Task: estimate the DFT-r2SCAN result for a (110)-oriented cubic SrB6 surface (space group Pm-3m, No. 221) (top layer half a layer of SrB2, then 2 B).
Answer: scalar surface stress ½ Tr f (positive if tensile) -0.9 N/m

Task: estimate the DFT-r2SCAN result for a neutral vacant rhodium site in orthorhombic RhTaGe (space group Pnma, No. 62) (Rh-rich conditions).
Answer: formation energy 1.93 eV

Q: What does r²SCAN with HSE06 band edges give for a vacant silver site in tetragonal Ag2BaO2 (space group I4_1/amd, No. 141) (in equilibrium with the host's decomposition products)?
A: The formation energy in the +1 charge state with the Fermi level at the valence band maximum is 1.40 eV, the formation energy in the 0 charge state with the Fermi level at the valence band maximum is 1.59 eV and the formation energy in the -1 charge state with the Fermi level at the valence band maximum is 2.06 eV.

Task: estimate the r²SCAN+U result for a (11-1)-oriented monoclinic WPO4F surface (space group C2/c, No. 15) (top layer O, then P).
Answer: occupied surface-state energy relative to the VBM 0.86 eV and scalar surface stress ½ Tr f (positive if tensile) 0.3 N/m

Q: What does r²SCAN with HSE06 band edges give for an iron atom occupying a gallium lattice site in monoclinic Ga2Sr3P4 (space group C2/c, No. 15)?
A: The no. of unpaired e⁻ (charge +1) is 4, the no. of unpaired e⁻ (charge 0) is 5, the no. of unpaired e⁻ (charge -1) is 4 and the no. of unpaired e⁻ (charge -2) is 3.

Task: estimate the DFT-r2SCAN result for the (001) surface of CaIrZn3 (space group P4/nmm) (ending in Zn over 2 Ca and Ir).
Answer: vacuum work function 3.26 eV

Q: What does DFT-HSE06 give for a (010)-oriented monoclinic TaMnCa2O6 surface (space group P2_1/m, No. 11) (top layer Ca2O2, then 2 O, from the bulk band edges)?
A: The CBM depth below vacuum is 1.77 eV.

Task: estimate the DFT-r2SCAN result for a (331)-oriented cubic RuBa2H6 surface (space group Fm-3m, No. 225) (top layer 2 H, then BaH, from the bulk band edges).
Answer: VBM depth below vacuum 3.54 eV

Q: What does DFT-r2SCAN give for a (311)-oriented spinel Co3S4 surface (top layer S (out of 3 S), then Co, 3 S and S)?
A: The vacuum work function is 5.82 eV.

Q: What does r²SCAN with HSE06 band edges give for a lanthanum-on-gallium antisite in monoclinic GaLa2N3 (space group C2/c, No. 15) (in equilibrium with the host's decomposition products)?
A: The formation energy with the Fermi level at midgap is 2.85 eV.

Q: What does DFT-r2SCAN give for a random alloy of B0.967Ga0.033P (space group P63mc)?
A: The heat of formation is -0.44 eV per atom.

Task: estimate the r²SCAN with HSE06 band edges result for a vacant tellurium site in trigonal AlScTeO6 (space group P-31c, No. 163) (remark: further charges may be stable).
Answer: no. of unpaired e⁻ (charge -4) 0.00, no. of unpaired e⁻ (charge -5) 1 and no. of unpaired e⁻ (charge -6) 0.00

Task: estimate the r²SCAN+rVV10 result for the (010) surface of CsSnSe3 (space group P-1) (ending in Cs over Se, from the bulk band edges).
Answer: CBM depth below vacuum 3.35 eV

Task: estimate the r²SCAN+rVV10 with HSE06 band edges result for an oxygen atom occupying a selenium lattice site in gamma-InSe (space group R3m, No. 160) (Wyckoff 3a (0, 0, 0.49), at the chemical potential limit that most favors the defect).
Answer: formation energy with the Fermi level at midgap 0.88 eV

Task: estimate the DFT-r2SCAN result for a statistically disordered mixed crystal of CaGeSn (Sn content 50%) (space group Cmcm, No. 63).
Answer: mean atomic volume 27.5 A^3/atom

Q: What does PBE0 give for a pair made of a lanthanum atom occupying a hafnium lattice site and a silicon atom occupying a hafnium lattice site in monoclinic HfO2 (remark: the host may rearrange around La_Hf–Si_Hf(+2))?
A: The metastable double donor level (+/2+) above Ev is 0.72 eV.